DFT results

Task: estimate the DFT-PBEsol result for GdGa (Cmcm) ((001) biaxial strain, ε = +0.5%).
Answer: magnetization M 3.74 Bohr magnetons per atom

Q: What does HSE03 give for FeBr3 (R-3) (+1.2% biaxial strain in the (0001) plane)?
A: The magnetization M is 0.00 Bohr magnetons per atom.

Task: estimate the DFT-PBE result for V6GaSi (Pm-3).
Answer: magnetization M 0.17 Bohr magnetons per atom

Q: What does DFT (LDA) give for Li7Mn4CoO12 (C2) (+2% biaxial strain in the (001) plane) (remark: not the ground state)?
A: The magnetization M is 0.57 Bohr magnetons per atom.

When unstrained Co (fcc, Fm-3m) is measured, the saturation moment per atom is 1.7 μB (approximate value).
Task: estimate the PW91 result for Co (Fm-3m) (-1.5% uniaxial strain along [110]).
Answer: magnetization M 1.61 Bohr magnetons per atom

Experimentally, unstrained Mn3SnN (perovskite, Pm-3m) has a saturation moment per atom of 0.396 μB (ferromagnetic, per Mn atom).
Q: What does DFT-PBE give for Mn3SnN (R-3m) ((0001) biaxial strain, ε = +1.6%)?
A: The magnetization M is 0.00 Bohr magnetons per atom.

Task: estimate the DFT-PBEsol result for La3RuAl2O9 (P4/mmm).
Answer: magnetization M 0.02 Bohr magnetons per atom

Task: estimate the DFT (LDA) result for Cr2AsBr2I (Pmm2).
Answer: magnetization M 1.00 Bohr magnetons per atom

Task: estimate the DFT-PBE result for Ti2VPtAl4 (Pmmm) (at 4 GPa).
Answer: magnetization M 0.25 Bohr magnetons per atom

Q: What does DFT-PBEsol give for AuMn (Pm-3m) (cell parameters taken from NiMn)?
A: The magnetization M is 1.63 Bohr magnetons per atom.

Q: What does hybrid DFT (HSE06) give for V2HfMoSe8 (Cmmm)?
A: The magnetization M is 0.33 Bohr magnetons per atom.

Task: estimate the DFT-PBEsol result for FeSbS4 (P-6m2).
Answer: magnetization M 0.28 Bohr magnetons per atom

Task: estimate the AM05 result for YFeTe3 (Pm-3m) (remark: doubtful).
Answer: magnetization M 0.57 Bohr magnetons per atom

Task: estimate the DFT-PBEsol result for Sb2FeAlO6 (C2/m) (remark: doubtful).
Answer: magnetization M 0.25 Bohr magnetons per atom

Q: What does DFT-PBEsol give for Li3Co2VO6 (C2/m)?
A: The magnetization M is 0.17 Bohr magnetons per atom.

Task: estimate the DFT-PBE result for L21 FeCo2In ((001) biaxial strain, ε = +3%).
Answer: magnetization M 1.31 Bohr magnetons per atom